First-principles data

According to DFT-LDA, a parallel bilayer of BN midway between Ab Bc and Ab Ca stacking (sites lettered from the bottom, anions in capitals, in an applied vertical field D/ε0, positive upward, atoms held fixed) (remark: not checked against measurements) has an energy relative to Ab Bc stacking at 2 V/nm of 5.55 meV per unit cell.
At the r²SCAN on HSE06 geometries level, Co on Ga's site in wurtzite GaN in P63mc (charge 0, spin 2, about Cs symmetry, nucleus: Ga with 4 N at 1.94 to 1.95 Å, 3.18 Å from the atom with the most spin, mean of 2 alike, the higher in isotropic coupling's size of 2 such) shows a ⁶⁹Ga nuclear quadrupole coupling eQV_zz/h of -2.53 MHz and a Voronoi spin population of the atom of 0.011 electrons.
At the DD-RSH-CAM level, a substitutional Ru impurity at the W site in O3 W1 in P2_1/c, no. 14 (remark: less sure for a partly filled d or f shell; a charge may not be stable) shows a (+2/+1) charge transition level above the VBM of 0.07 eV and a (+2/+1) charge transition level below the CBM of 3.82 eV.
At the RPBE//rev-vdW-DF2 level, the dissociation of adsorbed HCl into adsorbed Cl and H on Si-terminated Mo5Si3(110) shows a forward activation barrier from the adsorbed reactant of 0.23 eV and an energy of the activated complex relative to the reactant in the gas phase of 0.25 eV.
According to PBEsol on rescaled r²SCAN geometries, a free-standing (110) nanofilm (thickness 1.12 nm) of W in Im-3m, no. 229 (5-monolayer film, J ∥ [1-1-1], 300 K) (remark: not checked against measurements) has a G_ball/W of 17.7 G₀/nm, a ballistic conductance per unit cross-sectional area of 1.23 ×10¹⁵ S/m², an area-normalized ballistic conductance relative to bulk of 1.29 and a σ/σ_bulk (same constant τ) of 1.00.
At the RPBE//rev-vdW-DF2 level, Ru(CO)4 adsorbed on the Al-terminated RuAl(100) surface (remark: the same calculation in rev-vdW-DF2 missed its lab check) shows an adsorbate binding energy (negative = attractive) of -1.97 eV and a formation energy referenced to solid Ru and gas-phase CH4, H2O and H2 of 6.88 eV.
At the r²SCAN+rVV10 level, AlMe2Cl adsorbed on α-cristobalite SiO2(101) with 4.9 single silanols per nm² (molecular adsorption, coverage 0.61 nm⁻²) shows a minimum Al-O distance between adsorbate Al and surface O of 1.93 Å, a shortest H···Cl hydrogen-bond distance (surface O-H donor) of 2.26 Å, a largest change in aluminum-chlorine bond length on adsorption of 0.107 Å and a largest change in aluminum-carbon bond length on adsorption of 0.022 Å.
According to harmonic transition-state theory on RPBE//rev-vdW-DF2, the reaction Mo((CH3)3CN)2(CH3NCH2)(N(CH3)2)* → Mo((CH3)3CN)2(N(CH3)2)* + CH3NCH2* on Mo/N-terminated β-Mo2N(001) (remark: the program warned about an electronic state; no saddle, and the path may rise further) has a log10 of the forward rate constant in s⁻¹ at 200 °C of 13.0, a log10 of the forward rate constant in s⁻¹ at 300 °C of 13.0, a log10 of the forward rate constant in s⁻¹ at 400 °C of 13.0 and a log10 k_b (s⁻¹ per site, unit coverages) at 300 °C of 1.5.
At the DFT-LDA level, monoclinic (P21/c) Hf0.5Zr0.5O2 with La on 6.25% of the cation sites, Si on 3.12% of the cation sites and compensating vacancies on 1.56% of the O sites (stress-free, one quasi-random Zr15Hf14La2SiO63 cell) shows an ε_r^S (static, mean) of 20.6, a lowest eigenvalue of the clamped static dielectric tensor of 16.5, a second-largest principal static permittivity at constant strain of 20.6 and an ε_max^S (static, largest principal value) of 24.8.
At the r²SCAN+rVV10//rev-vdW-DF2 level, CH3C(C)C* → CH3CC* + C* on Rh(111) (remark: the same calculation in rev-vdW-DF2 missed its lab check; the slab's lower magnetic state isn't used) shows a forward activation barrier from the adsorbed reactant of 1.06 eV.
At the a collision-limit estimate on CCSD(T)//PBE0-D3(BJ) level, the gas-phase reaction BMe(OMe)2 → B(OMe)2 + Me (remark: not checked against measurements) shows a log10 of an upper bound on the high-pressure rate constant in s⁻¹ at 200 °C of -30.1, a log10 of an upper bound on the high-pressure rate constant in s⁻¹ at 300 °C of -21.6 and a log10 of an upper bound on the high-pressure rate constant in s⁻¹ at 400 °C of -15.7.
According to HSE06+rVV10 on r²SCAN+rVV10 geometries, one Bi atom on free-standing monolayer h-BN with a divacancy (remark: not checked against measurements; leaving the opening costs more) has a trans-sheet penetration energy barrier measured from the as-landed position of 2.57 eV.
At the HSE06 hybrid DFT level, Al2 Si2 Sr1 in P-3m1, no. 164 (crystal structure from r2SCAN) (remark: its Fermi surface is small, so slight doping could change this greatly) shows a product of bulk resistivity and electron mean free path for current along a, with constant mean free path of 308 ×10⁻¹⁶ Ω m², a ρ₀λ product along c (constant mean free path approximation) of 853 ×10⁻¹⁶ Ω m² and a resistivity × mean free path (constant MFP, based on direction-averaged conductivity) of 391 ×10⁻¹⁶ Ω m².
According to HSE06 hybrid DFT, Br on S's site in free-standing monolayer 1T-PtS2 (remark: such sites, shapes and spins missed their lab check) has a distance from Br to the nearest Pt atom, charge state q = -1 of 2.53 Å and a Bader charge of Br for the defect in charge state -1 of -0.34 e.
According to rev-vdW-DF2, a (201) slab of Co1 Si1 in P2_13, no. 198 (outer planes as cut: Co/Si/Si/Si at depths of 0.0/0.2/0.4/0.8 Å) (remark: not checked against measurements) has a surface formation energy (at mid-range chemical potentials) of 2.54 J/m², a surface formation energy (Si-poor limit) of 2.69 J/m² and a surface formation energy (Si-rich limit) of 2.38 J/m².
According to r²SCAN+rVV10, dichlorodimethylsilane adsorbed on bare Ru(0001) surface (A = 1.01 nm² per cell) has an energy of molecular adsorption, with negative values meaning bound of -0.90 eV.
At the rev-vdW-DF2 level, the sublimation Al2(C7H8NO)2(Me)4(s) → Al2(C7H8NO)2(Me)4(g) (C7H8NO has SMILES CC([O-])c1ccccn1) (molecular crystal, space group P2/c, 2 formula units per primitive cell, hypothetical packing copied from the Ga analogue) (remark: this method missed its lab check on differences between like compounds; this functional's sublimation energies depend on the pseudopotentials) shows an electronic sublimation energy (no vibrational corrections) of 160.7 kJ mol⁻¹, a ΔH_sub(298 K) estimated as ΔE_static − 2RT of 155.7 kJ mol⁻¹, a rigid-molecule static sublimation energy (in-crystal molecular geometry) of 168.6 kJ mol⁻¹ and a molecular relaxation energy (gas-phase minimum minus isolated molecule at its crystal geometry) of -8.0 kJ mol⁻¹.
At the rev-vdW-DF2 level, Pd_3/α-Al2O3(0001) (clean surface) (unreacted with the surface) (remark: the same calculation in r2SCAN+rVV10 missed its lab check; the heaped form may be barely stable, or a saddle; the flat form isn't level) shows an energy of the heaped or upright form less the flat-lying form of 0.28 eV.
At the r²SCAN+rVV10 level, one Ni atom on free-standing pristine monolayer GaSe (remark: this method missed its lab check) shows a binding energy at the most stable site, relative to the free atom (positive = bound) of 3.93 eV, a saddle-point energy for passing through, measured from the free-atom limit of -2.42 eV, a ΔE at the most stable site vs. bulk Ni of 0.92 eV and a transition-state energy for passing through the sheet, relative to bulk Ni of 2.43 eV.
At the rev-vdW-DF2 level, *CH2CC → *CHCC + *H over Ir(211) shows a TS C···H distance (bond cleavage) of 1.47 Å, an abs(ν_imag) at the TS, rigid slab of 735 1/cm, a Bader charge on the adsorbate in the transition state (net) of -0.55 e and a ΔZPE‡ (forward) of -0.17 eV.
At the transition-state theory on r²SCAN+rVV10 level, tetrakis(dimethylamido)hafnium adsorbed on a full inhibitor layer of pyridine (bound by pyridine → C5H4N* + ½ H2; 4.6 per nm²) on bare Mo(110) (1.54 nm² cell) (remark: not checked against measurements; with estimated vibrations) shows a log10[k_des,mol (s⁻¹)] at 150 °C of 12.1.
At the HSE06 on r²SCAN geometries level, an O atom (bonded to 3 In and 1 Ga at 1.90 to 2.23 Å) in a-InGaZnO4 cooled at a rate of 3 × 10¹² K/s (sample 1, generated by quenching, no defect introduced) (remark: such values missed their lab check; a learned potential made the glass; the sign means little, as η is near 1) shows a ¹⁷O quadrupolar coupling constant C_Q of -3.11 MHz.
At the rev-vdW-DF2 level, Ni1 P3 in Im-3, no. 204 shows a top of the phonon spectrum, neglecting LO/TO splitting of 416 1/cm, a ZPE of 0.052 eV per atom and a vibrational entropy S_vib(298 K), per mol f.u. of 85.3 J/(mol K).
According to HSE06-D3(BJ)//r²SCAN+rVV10 with a ωB97M-V cluster correction, the etch step (*N)2(*NH)Si(OH) + HF(g) → (*N)2SiF(OH)···*NH2 (HF adding across the Si-N back bond (to *NH)) on β-Si3N4(0001) with OH and NH coverages of 6.0 and 6.0 nm⁻² (simulation cell of 1.50 nm²) (remark: not checked against measurements; the surface is metastable, as it has a lower form) has a binding energy of the reactant to the surface (negative if bound) of -0.50 eV and a product energy relative to the separated reactants of 0.45 eV.
According to r²SCAN+rVV10, a P4mm BaTiO3(001) ferroelectric capacitor with SrO-terminated SrRuO3(001) top and bottom electrodes in short circuit (17 cation planes thick, ending in TiO2, cubic perovskite SrRuO3 strained to fit the film, abrupt single-domain model, with Hf in place of all the outermost cations at its top interface, polarized away from the top interface, planes counted from the interface that the polarization points away from) (remark: not checked against measurements) has a polar cation–anion offset (out of plane, cation plane no. 13) of 0.10 Å, a polar cation–anion offset (out of plane, cation plane no. 14) of 0.08 Å, a polar cation–anion offset (out of plane, cation plane no. 15) of 0.10 Å, a polar cation–anion offset (out of plane, cation plane no. 16) of 0.09 Å and a polar cation–anion offset (out of plane, cation plane no. 17) of 0.06 Å.
At the ωB97M-V//ωB97X-D3(BJ) level, the gas-phase dissociative ionization e⁻ + BMe2Br → BMeBr⁺ + CH3 + 2 e⁻ (remark: not checked against measurements) shows a thermodynamic threshold (T = 0 K) of 11.04 eV.
According to unimolecular rate theory on ωB97M(2)//PBE0-D3(BJ), gaseous CH2CHOH (10 Pa in N2 diluent (100 Pa)) (remark: the same calculation in ωB97M-V missed its lab check on main-group rates; faster routes may be missing) has a log10 of the total unimolecular decomposition rate constant in s⁻¹ at 100 °C, one-step channels of -32.6, a log10 of the total unimolecular decomposition rate constant in s⁻¹ at 200 °C, one-step channels of -22.6, a log10 of the total unimolecular decomposition rate constant in s⁻¹ at 300 °C, one-step channels of -16.0, a log10 of the total unimolecular decomposition rate constant in s⁻¹ at 400 °C, one-step channels of -11.5 and a T(k_tot = 0.01 s⁻¹) for one-step unimolecular decomposition of 795 °C.
At the RPBE//r²SCAN+rVV10 level, the reaction OctPO3H2 → C8H18O3P* + H* (by C-H scission; OctPO3H2 = octylphosphonic acid) on bare Cu(111) surface (A = 1.48 nm² per cell) (remark: not checked against measurements) shows a reaction energy with the products still adsorbed, referenced to the separated reactants of 2.06 eV.
According to r2SCAN meta-GGA, a substitutional Zr impurity at the Mg site in Mg1 O1 in Fm-3m, no. 225 (energetically preferred configuration in each charge state) (remark: the supercell may bias an open shell's anisotropy; not checked against measurements) has a minimum dE_f/dε over defect orientations for biaxial tensile strain in the (001) plane, q = +1, E_F at the VBM of -174 meV/%, a (dE_f/dε_∥)_max over orientations, (001) biaxial strain, tension positive, q = +1, E_F = E_VBM of -124 meV/%, a strain derivative of the defect formation energy for uniaxial stress along [110] (tensile strain positive), charge state +1, E_F at the VBM, minimum over defect orientations of -83 meV/% and a formation energy change per unit tensile strain under [110] uniaxial stress, highest value over orientations, q = +1, E_F at the valence band maximum of -59 meV/%.
At the HSE06 on r²SCAN geometries level, a Ga atom (bonded to 4 O; 2.90 Å from the defect) at interstitial H (charge +1; as a hydroxyl; nearest metals In at 2.7 Å, Ga at 2.9 Å, In at 2.9 Å, Ga at 3.2 Å and Ga at 3.3 Å) in a-In–Ga–Zn–O with cation ratio In:Ga:Zn = 1:2:1 (remark: such values missed their lab check; a learned potential made the glass; includes a lasting rearrangement of the glass; the sign means little, as η is near 1) shows a ⁷¹Ga quadrupolar coupling constant C_Q of 9.1 MHz.
At the B2GP-PLYP-D3(BJ)//ωB97X-D3(BJ) level, gaseous WF4Cl⁻ (triplet, anion of: chlorotetrafluorotungsten) (remark: the singlet is spin-contaminated, so the true gap is probably about twice this) shows a triplet-to-singlet electronic energy change of 0.44 eV.
At the r²SCAN+rVV10 level, AlMe2Cl adsorbed on Ge(100)-(2×1), with one SH and one H on each dimer, and every SH on the same side of the row (molecular adsorption, coverage 0.78 nm⁻²) shows a minimum Al-S distance between adsorbate Al and surface S of 2.46 Å, a shortest H···Cl hydrogen-bond distance (surface S-H donor) of 2.35 Å, a largest change in aluminum-chlorine bond length on adsorption of 0.078 Å and a largest change in aluminum-carbon bond length on adsorption of 0.024 Å.